Compound & Space group & System & Theory & Remark & Result \\
\hline
NiCuAl$_3$ & P3m1 & Fe incorporated on the Ni sublattice (FeNi), Fe doping level: 25% & r²SCAN & - & DOS within ~0.4 eV of E$_F$ 0.251 states/eV per atom \\
Ta$_3$B$_2$ & P4/mbm & - & HSE & - & DOS within ~0.4 eV of E$_F$ 0.224 states/eV per atom \\
Ni$_2$Al$_9$ & P2$_1$/c & Zn incorporated on the Al sublattice (ZnAl) (site 5 of 5), substituted fraction x = 1/36 & GGA-PBEsol & - & DOS within ~0.4 eV of E$_F$ 0.326 states/eV per atom \\
VGeO4 & I-4 & neutral V interstitial, 30-atom cell & GGA-PBEsol & - & DOS within ~0.4 eV of E$_F$ 0.352 states/eV per atom; spin polarization ratio near the Fermi energy 96.13 %; net spin magnetic moment per cell 10 μB; largest single-site spin moment (m$_{max}$) 2.170 μB \\
Pd$_6$BiO$_8$ & Fm$\bar{3}$m & - & HSE & - & DOS within ~0.4 eV of E$_F$ 0.171 states/eV per atom \\
TiCo$_6$Si$_6$ & P$\bar{3}$1m & Sb incorporated on the Si sublattice (SbSi) (site 1 of 3), substituted fraction x = 1/18 & HSE & - & DOS within ~0.4 eV of E$_F$ 0.228 states/eV per atom; largest single-site spin moment (m$_{max}$) 0.624 μB \\
Ba2Cu3O5 & Cmmm & neutral Cu vacancy (site 2 of 2), 50-atom cell & rMS-RPBEl & - & DOS within ~0.4 eV of E$_F$ 0.261 states/eV per atom \\
AgGa3Al & P63mc & neutral Ga-on-Ag antisite, 40-atom cell & r²SCAN & doubtful & DOS within ~0.4 eV of E$_F$ 0.313 states/eV per atom \\
Sr$_2$Cu$_3$O$_5$ & Cmmm & S incorporated on the O sublattice (SO) (site 2 of 3), substituted fraction x = 1/20 & vdW-DF3-opt1 & - & DOS within ~0.4 eV of E$_F$ 0.274 states/eV per atom \\
TiRh6Al5 & Cmmm & - & r2SCAN-L & - & DOS within ~0.4 eV of E$_F$ 0.495 states/eV per atom \\
Pd$_3$CuO$_6$ & R3 & - & GGA-PBEsol & - & DOS within ~0.4 eV of E$_F$ 0.538 states/eV per atom \\
HfIrGe & Pnma & neutral missing Ir atom (VIr), simulation box of 24 atoms & r²SCAN & - & DOS within ~0.4 eV of E$_F$ 0.484 states/eV per atom \\
β-Mn-type Mo$_3$Al$_2$C & - & Sn incorporated on the Al sublattice (SnAl), substituted fraction x = 1/16 & r2SCAN+rVV10 & doubtful: the cells may differ in a second way, such as a distortion that only some of them made, so their differences needn't come from the stated change & DOS within ~0.4 eV of E$_F$ 0.608 states/eV per atom \\
Rh$_4$NiAuGa$_2$ & P4/mmm & Ge incorporated on the Ga sublattice (GeGa) (next to 4 Ni and 8 Rh), substituted fraction x = 1/8 & r²SCAN & - & DOS within ~0.4 eV of E$_F$ 0.773 states/eV per atom; spin polarization ratio near the Fermi energy -17.11 %; net spin magnetic moment per cell 8.705 μB; largest single-site spin moment (m$_{max}$) 1.011 μB \\
NbV$_2$C$_2$ & R$\bar{3}$m & - & GGA-PBEsol & - & DOS within ~0.4 eV of E$_F$ 0.538 states/eV per atom \\
TiPd$_2$ & I4/mmm & Zr incorporated on the Ti sublattice (ZrTi), substituted fraction x = 1/9 & N12 & - & DOS within ~0.4 eV of E$_F$ 0.661 states/eV per atom \\